DFT results

lithium yttrium telluride (LiYTe2) in I41/amd was studied in AM05, where its formation energy per atom equals -1.31 eV atom⁻¹.